First-principles data

DFT-PBEsol predicts that a neutral Ag-on-Co antisite (site 1 of 3) in Nb2Co3Ag [Ama2] (36-atom cell, from the pure elements) has a defect formation energy of 1.2 eV.

DFT-PBEsol gives a neutral Ag vacancy (site 3 of 3) in Ca2Ag4ZnGa3 [P-4m2] (30-atom cell, from the pure elements) a defect formation energy of 0.6 eV.

r²SCAN+SOC gives the V_B⁰ defect in hexagonal YbPt₂B [P6₂22, #180] (36-atom simulation cell, with respect to the elemental phases) (remark: doubtful: it includes the strain energy of another functional's geometry) a defect formation energy of 1.9 eV.

DFT-PBEsol gives the Hᵢ⁰ defect in tetragonal Mg₉InSn₂ [P4/mmm, #123] (24-atom simulation cell, with respect to the elemental phases) a defect formation energy of 0.1 eV.

PET-OMat-S (machine-learned potential) predicts that the V_P⁰ defect (5-fold site) in tetragonal Ca₂Ir₄ZnP₃ [P4̄m2, #115] (30-atom simulation cell, with respect to the elemental phases) has a defect formation energy of 2.7 eV.

DFT-PBEsol gives a neutral Ag-on-Pt antisite (next to 2 Ag, 2 Hf and 8 Pt) in HfPt6Ag [P4/mmm] (32-atom cell, from the pure elements) a defect formation energy of 0.5 eV.

SevenNet-l3i5 (machine-learned potential) predicts that a neutral Sb vacancy (8-fold site) in Au7Sb3 [P-1] (30-atom cell, Au-rich) has a defect formation energy of 0.7 eV.

DFT (LDA) gives a neutral Ga-on-Sb antisite (site 2 of 2) in Ga3Al3As4Sb2 [Pmm2] (24-atom cell, from the pure elements) (remark: doubtful: it includes the strain energy of another functional's geometry) a defect formation energy of 1.5 eV.

DFT-PBEsol predicts that the V_Mg⁰ defect in cubic MgHfCuZn [F4̄3m, #216] (32-atom simulation cell, with respect to the elemental phases) has a defect formation energy of 2.3 eV.

DFT-HSE06 gives the Ga_In⁰ defect (site 2 of 2) in rhombohedral In₃GaN₄ [R3̄m, #166] (32-atom simulation cell, with respect to the elemental phases) (remark: doubtful: it includes the strain energy of another functional's geometry) a defect formation energy of -0.2 eV.

PET-MAD-S 1.6 (machine-learned potential) gives a neutral Zn-on-Mg antisite in MgLaZn2In [I-4m2] (25-atom cell, from the pure elements) a defect formation energy of 0.1 eV.

r²SCAN+rVV10 predicts that the Ir_Sc⁰ defect in orthorhombic Sc₂IrBiO₈ [Cmmm, #65] (24-atom simulation cell, with respect to the elemental phases) (remark: not the ground state) has a defect formation energy of 7.7 eV.

MS-PBEl gives the V_Cd⁰ defect (next to 3 S and 1 Te) in monoclinic Cd₄HgS₃Te₂ [Cm, #8] (30-atom simulation cell, with respect to the elemental phases) (remark: doubtful: it includes the strain energy of another functional's geometry) a defect formation energy of 2.9 eV.

DFT (LDA) predicts that the V_Cd⁰ defect in orthorhombic CdZn₃STe₃ [Pmm2, #25] (32-atom simulation cell, with respect to the elemental phases) (remark: doubtful: it includes the strain energy of another functional's geometry) has a defect formation energy of 2.2 eV.

rVV10 gives the Te_Mo⁰ defect (site 2 of 3) in trigonal TaMo₃Se₇Te [P3m1, #156] (36-atom simulation cell, with respect to the elemental phases) a defect formation energy of 4.3 eV.

DFT-PBEsol gives the V_Pd⁰ defect in tetragonal LaIrPdGa₂ [P4/nmm, #129] (30-atom simulation cell, with respect to the elemental phases) a defect formation energy of 1.6 eV.

BEEF-vdW gives the Hfᵢ⁰ defect in triclinic HfTa₂Pt₂S₁₀ [P1̄, #2] (30-atom simulation cell, with respect to the elemental phases) (remark: doubtful: it includes the strain energy of another functional's geometry) a defect formation energy of -2.2 eV.

DFT-PBEsol predicts that a neutral Au interstitial in Sr3Pd8Au [C2/m] (36-atom cell, from the pure elements) (remark: doubtful: a label or description may not fit the structure that was computed) has a defect formation energy of 1.3 eV.

r²SCAN+SOC gives the Al_N⁰ defect in trigonal Y₉Al₃N₂ [P3̄m1, #164] (28-atom simulation cell, with respect to the elemental phases) (remark: doubtful: it includes the strain energy of another functional's geometry) a defect formation energy of 7.6 eV.

DFT-PBEsol predicts that the Wᵢ⁰ defect in monoclinic tungsten diarsenide [C2/m, #12] (supercell size: 36 atoms, chemical potential limit: W-rich) has a defect formation energy of 4.2 eV.

DFT-r2SCAN gives a neutral Mn-on-Ge antisite (site 2 of 8) in Y4MnGe8 [Pmm2] (26-atom cell, from the pure elements) (remark: doubtful) a defect formation energy of 1.4 eV.

MACE-MPA-0 (machine-learned potential) gives the V_Zn⁰ defect (site 5 of 7) in monoclinic MgZn₇S₅Se₃ [Cm, #8] (32-atom simulation cell, with respect to the elemental phases) a defect formation energy of 3.3 eV.

DFT-HSE06 predicts that the Ga_Sb⁰ defect (site 1 of 3) in triclinic In₅GaSb₆ [P1, #1] (36-atom simulation cell, with respect to the elemental phases) (remark: doubtful: it includes the strain energy of another functional's geometry) has a defect formation energy of 1.7 eV.

rMS-RPBEl gives a neutral S-on-Te antisite (site 2 of 3) in Zn6SSe2Te3 [Cm] (24-atom cell, from the pure elements) (remark: doubtful: it includes the strain energy of another functional's geometry) a defect formation energy of -0.5 eV.